Computed values

glassy MgAl2O4, one H2 molecule, at one cell's bottleneck, in a ring of 3 Al, 1 Mg and 4 O atoms, centred 1.68 Å from the nearest atom of the undisturbed glass, closest contact H to Al 1.89 Å by transition-state theory on r²SCAN+rVV10 (remark: not checked against measurements; a learned potential made the glass; uncertain by an order of magnitude or more; a real film may be far more permeable) -> decadic logarithm of the gas permeability coefficient in mol·m⁻¹·s⁻¹·Pa⁻¹ for that cell at infinite dilution and 25 °C -49.8, decadic logarithm of the gas permeability coefficient in mol·m⁻¹·s⁻¹·Pa⁻¹ for that cell at infinite dilution and 200 °C -36.4, decadic logarithm of the gas permeability coefficient in mol·m⁻¹·s⁻¹·Pa⁻¹ for that cell at infinite dilution and 400 °C -29.7
Ge(111) with one H on each top Ge atom, etch step (*Ge)3GeCl + Cl(g) → (*Ge)2GeCl2 + *Ge• (Cl• breaking the Ge-Ge back bond), cell area 1.25 nm² by HSE06-D3(BJ)//r²SCAN+rVV10 (remark: not checked against measurements; its electronic state is in doubt; without the halogen atom's spin-orbit coupling) -> minimum ΔE_rxn over the sites sampled (separated reactants → product) -1.15 eV
fluorinated m-HfO2(-111) at a coverage of 18.3 F atoms nm⁻², surface Hf atom (bonded to 3 F and 4 O, and to O of the adsorbate; 2.7 Å below the adsorbate-free surface's top heavy atom) beside adsorbed atomic O, coverage 0.76 × 10¹⁴ cm⁻² by r²SCAN ΔSCF on r²SCAN+rVV10 geometries (remark: its lab check passed, but had no case like this; the surface is metastable, as it has a lower form; a bond of the surface opens; less sure for a transition metal in a compound) -> Hf 4f7/2 chemical shift referenced to the substrate's own Hf 4f7/2 line 0.82 eV, initial-state term of ΔEB(Hf 4f7/2) relative to the substrate line 0.61 eV, final-state component of the Hf 4f7/2 CLS (referenced to the substrate line) 0.21 eV
α-GaN, cadmium-magnesium pair (Cd_Ga–Mg_Ga), net charge 0, S = 1 spin state, roughly Cs-symmetric by r²SCAN on HSE06 geometries -> total cadmium spin population 0.07 electrons, total gallium spin population -0.05 electrons, total magnesium spin population 0.00 electrons, total nitrogen spin population 1.98 electrons
Ir(MeCp)(chd) adsorbed on Ir(211) precovered with 7.7 NH per nm², 1.82 nm² cell, chd: 1,3-cyclohexadiene by RPBE//rev-vdW-DF2 (remark: a rough estimate, and no saddle; the path's top lies elsewhere) -> penetration barrier through the adlayer, relative to the gas-phase molecule 3.07 eV
amorphous In-Zn-O with In:Zn = 1:3, Zn atom (bonded to 4 O; to 5 O without the defect; 2.65 Å from the defect) at interstitial H (charge -1; as a hydroxyl; nearest metals Zn at 2.5 Å, Zn at 2.6 Å, Zn at 2.7 Å, Zn at 2.7 Å and Zn at 2.8 Å) by LAK on r²SCAN geometries (remark: such values missed their lab check; a learned potential made the glass; it may ionize in a larger cell; metals trap two of the electrons, and in HSE06 such forms are almost never as stable as charge +1; includes a lasting rearrangement of the glass) -> ⁶⁷Zn quadrupolar coupling constant C_Q 19.5 MHz
vapor-phase CH3OH addition to WOF4 producing W(CH3O)(OH)F4 by ωB97M-V//ωB97X-D3(BJ) (remark: not checked against measurements) -> Gibbs free energy of the products relative to the reactants at 100 °C and 1 bar 4.5 kJ mol⁻¹, Gibbs free energy of the products relative to the reactants at 200 °C and 1 bar 20.3 kJ mol⁻¹, Gibbs free energy of the products relative to the reactants at 300 °C and 1 bar 35.8 kJ mol⁻¹
surface obtained by adsorbing 3.1 HBr per nm² on the bare (111) face of bixbyite-structured Y2O3, reaction HBr(g) → HBr(surface, split or whole), cell area 1.94 nm² by r²SCAN+rVV10 (remark: not checked against measurements; a rebuilt layer, which a real surface needn't reach) -> coverage-averaged reaction energy, 0 → this coverage -2.98 eV, mean ΔE_rxn from 1.5 nm⁻² up to this coverage -2.43 eV
sphalerite-type ZnS(110) carrying one H2S per surface Zn atom, one in three dissociated to SH and H, reaction S-H* + WF6 → S-WF5* + HF (first ligand exchange), surface supercell of 1.22 nm² by ωB97M-V//r²SCAN+rVV10 (remark: not checked against measurements; the reference surface relaxed to a lower form) -> adsorption energy prior to reaction, negative for binding -0.33 eV, E(separated products) − E(separated reactants) 0.07 eV, reaction energy excluding product desorption (separated reactants to adsorbed products) -0.26 eV, energy required to desorb the gaseous product 0.33 eV
amorphous Ga-Zn-O with Ga:Zn = 1:1, O atom (bonded to 3 Ga; 3.28 Å from the defect) at an O vacancy (charge +2; the missing O was bonded to 2 Ga and 1 Zn; nearest metals Zn at 2.0 Å, Ga at 2.2 Å, Ga at 2.9 Å, Zn at 3.3 Å and Ga at 3.5 Å) by LAK on r²SCAN geometries (remark: such values missed their lab check; a learned potential made the glass) -> C_Q(¹⁷O) 5.71 MHz
an O vacancy with added 2 H near the interface of amorphous Al2O3 on amorphous SiO2, 5.2 Å into the amorphous Al2O3 from interface 1 by r2SCAN (remark: one site in one model; a metastable level in HSE06; the glass itself may hold the carrier; the passivant doesn't stay bonded at the defect; the same calculation in HSE06 missed its lab check) -> +1/0 CTL referenced to the VBM of amorphous Al2O3 0.85 eV
non-crystalline Ru45Al30C25, rapidly cooled from the liquid state by PBEsol (remark: some light atoms bonded to each other; a learned potential made the glass) -> shortest C–C distance 1.36 Å, smallest distance between carbon and aluminum atoms 1.97 Å, smallest distance between carbon and ruthenium atoms 1.88 Å, shortest Al–Al distance 2.51 Å, smallest distance between aluminum and ruthenium atoms 2.38 Å, shortest Ru–Ru distance 2.48 Å
adsorbate-free Pt(111), C atom (in CH3; bonded to 3 H, and to Pt of the surface) of the adsorbed product of the step SiMe3* → SiMe2* + Me* (earlier: SiMe3(NMe2) dissociates at its bond to NMe2), coverage 0.94 × 10¹⁴ cm⁻² by r²SCAN ΔSCF on r²SCAN+rVV10 geometries (remark: its lab check passed, but had no case like this; the program warned about the relaxation's electronic state; the product may have lower forms) -> EB(C 1s) (EF = 0, calibrated to one experimental line) 283.13 eV
3C-SiC in No. 216, carbon-vacancy pair (C_Si–V_Si), 3C polytype, charge -1, spin 3/2, about Cs symmetry, nucleus: C with 3 Si at 1.83 Å, 3.62 Å from the atom with the most spin by HSE06 -> ¹³C hyperfine A-tensor eigenvalue closest to zero 30.9 MHz, A(¹³C) principal value (second largest in magnitude) 31.1 MHz, largest-magnitude principal value of the ¹³C hyperfine tensor 79.7 MHz, core contribution to A_iso(¹³C) -18.5 MHz
HF2⁻-induced splitting of Si(GeH3)(OH)2-GeH3 (SiGe model cluster) at its Si–Ge bond under aqueous conditions, explicit solvation by 2 further H2O, 1 mol dm⁻³ etchant, by an associative mechanism by ωB97M-V/C-PCM//B3LYP-D4 (remark: this method missed its lab check; the change with temperature is unreliable; ωB97M-V's barriers for Ge and SiGe are far above those from measured etch rates) -> log10 of the reaction rate per bond in 1/s from the Eyring equation at 80 °C with 1 M etchant 4.7
single Ru adatom on uncoated GaAs(110) by PBEsol (remark: the same calculation in r2SCAN+rVV10 missed its lab check on barriers; the adatom is metastable, as it's lower once it enters or rearranges the surface; it may sink or react before it hops; it lies within the top layers, so is no ordinary adatom; the saddle lies beneath the surface; assumes that the spin changes freely along the path; functionals disagree on its spin) -> adatom migration barrier for hopping in the second most favorable direction 1.359 eV
the aqueous cleavage of the Si-N bond of Si(NH2)2(OH)-N(SiH3)2 (a cluster model of silicon nitride) by HF with HCl, 3 further explicit waters, etchant at 1 mol/L, its parts already together, associative path by ωB97M-V/SMD//B3LYP-D4 (remark: this method missed its lab check; in ωB97M-V/SMD it lies below a neighboring minimum, so is no barrier from that side) -> ΔG(separated reactants → TS2) at 25 °C (H transfer) -45.1 kJ mol⁻¹, fourth transition-state free energy with respect to infinitely separated reactants (hydrogen transfer, 25 °C) -79.0 kJ mol⁻¹
(111) face of copper, initially clean, with 9.1 Cl per nm² added, one impact of a neutral 15 eV Ar atom, incident along the normal, aimed at a point 0.1 Å from the highest atom, which is Cl, on a line that passes 0.11 Å from Cl 1.6 Å above the top and 1.10 Å from Cu 0.4 Å below the top, slab at 0 K by r²SCAN molecular dynamics (remark: not checked against measurements; the adsorbed layer starts crowded, so much of this may come from its strain's release; one trajectory, not a mean) -> final number of broken substrate bonds 0.00
anatase (TiO2), vanadium dopant on a titanium site, charge +2, spin 1/2, about C1 symmetry, nucleus: O with 3 Ti at 1.91 to 2.00 Å, 2.72 Å from the atom with the most spin, mean of 2 alike by PBEsol on HSE06 geometries (remark: a lower, rearranged state exists) -> a_iso(¹⁷O) -6.58 MHz, uniaxial hyperfine constant b of the oxygen-17 nucleus (A∥ = a + 2b) -9.43 MHz, net spin within the atom's Voronoi cell 0.060 electrons
diamond cubic Si in No. 227, germanium-tellurium pair (Ge_Si–Te_Si), spin state with total moment 1 μB for defect charge +1 and 0 μB for defect charge 0 by DD-r²SCAN (remark: depends on the cell's size; such values missed their lab check) -> classical (Franck-Condon) emission energy for radiative electron capture at charge +1 0.15 eV, optical ionization energy (vertical) for electron detrapping from charge 0 0.18 eV, photon energy of vertical emission on hole capture at charge 0, if radiative 0.96 eV, E_opt (vertical), hole photoionization to the valence band from charge +1 0.99 eV
hydrolysis of the Si–Ge bond in the SiGe cluster model SiH2(GeH3)-GeH3 by H2O in aqueous solution, associative pathway in pure water, 6 extra explicit H2O by ωB97M-V/SMD//B3LYP-D4 (remark: this method missed its lab check; the change with temperature is unreliable; ωB97M-V's barriers for Ge and SiGe are far above those from measured etch rates) -> free energy of activation ΔG_act (80 °C, max. rise from reactants or any prior minimum) 112.0 kJ mol⁻¹, log10 of the pseudo-first-order Eyring rate constant per bond in s⁻¹ at 80 °C in pure water -3.7, free energy of activation ΔG_act (160 °C, max. rise from reactants or any prior minimum) 126.4 kJ mol⁻¹, log10 of the pseudo-first-order Eyring rate constant per bond in s⁻¹ at 160 °C in pure water -2.3
splitting of AlH(CH3)2* into AlH(CH3)* and CH3* on the aluminum-terminated (110) face of Al3Ti already carrying 8.6 adsorbed bromine atoms per square nanometer, A = 1.4 nm² by harmonic transition-state theory on RPBE//rev-vdW-DF2 (remark: the surface itself rearranges; the layer rearranges into a lower form than its reference; an adsorbed state may be short-lived; the layer has a lower arrangement that the search missed; the barrier may be far too high, as the path may not begin at the reactant's lowest pose; counts from the reactant's rearranged layer; may include a further rebuilding of the surface; only an estimate, as no saddle converged) -> base-10 logarithm of the forward reaction rate constant in s⁻¹ at 200 °C -6.9, base-10 logarithm of the forward reaction rate constant in s⁻¹ at 300 °C -3.8, base-10 logarithm of the forward reaction rate constant in s⁻¹ at 400 °C -1.6
CH3CH(CH2)CH3 ligand loss from adsorbed Al(CH3CH(CH2)CH3)(acac) giving surface-bound Al(acac) and CH3CH(CH2)CH3 species on RuAl(110) (Al/Ru-terminated), acac: acetylacetonate by harmonic transition-state theory on optB88-vdW//rev-vdW-DF2 (remark: the same calculation in rev-vdW-DF2 missed its lab check on barriers) -> base-10 logarithm of the forward reaction rate constant in s⁻¹ at 200 °C 2.5, base-10 logarithm of the forward reaction rate constant in s⁻¹ at 300 °C 4.6, base-10 logarithm of the forward reaction rate constant in s⁻¹ at 400 °C 6.1, log10 of the reverse rate constant in s⁻¹ at 300 °C, per site at unit coverages 5.0
reaction Sc(acac)3* → Sc(CH3C(O)CHC(CH2)O)(acac)2* + H* on Sc/Si-terminated ScSi(010) (axes c < a < b), acac: acetylacetonate by rev-vdW-DF2 (remark: this method puts whole depositions too far uphill) -> reaction energy E_rxn, non-interacting separate adsorbates -0.34 eV